DFT results

rhombohedral IGZO (InGaZnO₄) (space group R3m, No. 160) / PBE0@PBE / calculated widest DOS gap near the Fermi level E_F 3.838 eV / calculated electronic gap between occupied and empty levels 3.838 eV [measured: InGaZnO4 (R-3m): band gap = 3.5 eV (single crystal)]
orthorhombic GeO₄Si (110) surface (space group C222₁, No. 20), film thickness 10.0 Å / PBE0@PBE / calculated lowest direct bandgap 6.543 eV
MgZn2-type Al₂Hf, neutral Hf monovacancy (V_Hf), 36-atom supercell, Al-rich conditions / MACE-MPA-0 (machine-learned potential) / E_form 1.58 eV
orthorhombic BiInNi₂ (space group Pmn2₁, No. 31) / PET-OMat-S (machine-learned potential) / K_0 94 GPa
orthorhombic AlGaIn₂SeTe₃ (space group Immm, No. 71) / DFT-PBEsol (remark: doubtful: the cell and its end members may not have kept one structure) / In₃GaTe₃Se–Al₃GaTe₃Se mixing energy (Immm endmembers as reference) 21.23 meV atom⁻¹
β-tungsten diphosphide (010) surface, film thickness 11.1 Å / revPBE (remark: doubtful: it includes the strain energy of another functional's geometry) / E_surf 1.30 J m-2
orthorhombic rhodium ditelluride (RhTe₂) (space group Pnnm, No. 58), (100) slab, film thickness 10.8 Å / DFT-PBE / workfunction 4.59 eV
D019 GaTi₃ (0001) surface (space group P6₃/mmc, No. 194), film thickness 20.7 Å / DFT-r2SCAN / E_surf 2.12 J m-2
θ-Al2Cu (space group I4/mcm), Ag substituting for Cu, 1 in 8 / SCAN (remark: doubtful: it includes the strain energy of another functional's geometry) / ΔE_sub 0.84 eV
trigonal Hg₂SeTe (112̄0) surface (space group P3m1, No. 156), film thickness 6.6 Å / HSEsol / E_vac − E_VBM 5.79 eV
rhombohedral MgPbSe₂ (space group R3̄m, No. 166) / PET-OMat-S (machine-learned potential) / E_form -0.87 eV per atom
Sc3Al2N5 (space group Immm) / DFT-PBE / E_form -1.54 eV per atom
monoclinic As₂BaGa₂ (010) surface (space group P2₁/c, No. 14), film thickness 14.8 Å / DFT-PBEsol / E_surf 0.83 J m-2
B2 CdGd (110) surface, film thickness 5.3 Å / DFT-PBEsol / workfunction 3.41 eV
anatase (titanium dioxide), (110) slab, film thickness 9.3 Å / DFT-PBEsol / electron affinity 4.46 eV [measured: TiO2 (anatase, I41/amd): electron affinity = 3.9 eV]
monoclinic NiPS₄ (space group C2/m, No. 12) / DFT-HSE06 / magnetization M 0.17 Bohr magnetons per atom